Calculated properties

Crystal & Space group & Theory & Remark & Result \\
\hline
Cs$_2$Ag$_3$H$_5$ & C2/m & r2SCAN+D4 & - & hole eff. mass (directional harmonic avg.) 1.256 mₑ \\
Pb$_2$GeO$_4$ & P1 & r2SCAN meta-GGA & - & hole eff. mass (directional harmonic avg.) 1.401 mₑ \\
Cs$_2$PdClBr$_3$ & Amm2 & GGA-PBEsol & - & hole eff. mass (directional harmonic avg.) 3.320 mₑ; G$_H$ 5.97 GPa; VRH Young's modulus 14.95 GPa; VRH Poisson's ratio 0.252; isotropic aggregate V$_P$ 2.150 km s⁻¹ \\
ordered Mg$_{0.2}$Zn$_{0.8}$S$_{0.8}$Se$_{0.2}$ & Imm2 & r2SCAN meta-GGA & - & hole eff. mass (directional harmonic avg.) 0.511 mₑ \\
LaScGeO$_5$ & C2/c & GGA-PBEsol & - & hole eff. mass (directional harmonic avg.) 1.068 mₑ \\
AuAsS2 & P-1 & r2SCAN meta-GGA & - & hole eff. mass (directional harmonic avg.) 0.480 mₑ; G$_H$ 10.16 GPa; VRH Young's modulus 26.81 GPa; highest Γ-point phonon frequency of the simulation cell 421.8 cm-1; VRH Poisson's ratio 0.320; isotropic aggregate V$_P$ 2.628 km s⁻¹ \\
TiP$_2$O$_6$F$_2$ & P$\bar{3}$m1 & TASK & doubtful & hole eff. mass (directional harmonic avg.) 1.973 mₑ \\
Ba$_4$NaCuO$_6$ & C2/m & HSE06 hybrid DFT & doubtful & hole eff. mass (directional harmonic avg.) 1.145 mₑ \\
CaPtH₂ & R-3m & r2SCAN meta-GGA & - & hole eff. mass (directional harmonic avg.) 0.336 mₑ \\
Pb$_2$SnSSe$_2$ & Imm2 & r2SCAN meta-GGA & doubtful: the gap is so narrow that the bands may be inverted & hole eff. mass (directional harmonic avg.) 0.088 mₑ \\
Fr$_2$Na$_3$I$_2$Cl$_3$ & Cm & HSE06 hybrid DFT & doubtful & hole eff. mass (directional harmonic avg.) 1.656 mₑ \\
KLu$_2$NbO$_6$ & C2/m & DFT-LDA & doubtful & hole eff. mass (directional harmonic avg.) 1.929 mₑ \\
ordered Sr$_{1.5}$Ca$_{1.5}$Ga$_2$As$_4$ & C2 & PBEsol+D3 & - & hole eff. mass (directional harmonic avg.) 0.200 mₑ \\
Ag$_2$CdSiTe$_4$ & I$\bar{4}$2m & SCAN+rVV10 & - & hole eff. mass (directional harmonic avg.) 0.157 mₑ \\
BaZnTiSe4 & P4/nbm & GGA-PBEsol & - & hole eff. mass (directional harmonic avg.) 0.703 mₑ; G$_H$ 16.50 GPa; VRH Young's modulus 41.91 GPa; elastic constant C$_{11}$ 53.41 GPa; elastic constant C$_{12}$ 16.63 GPa \\
LuAl2N3 & Imm2 & DFT-LDA & - & hole eff. mass (directional harmonic avg.) 1.567 mₑ \\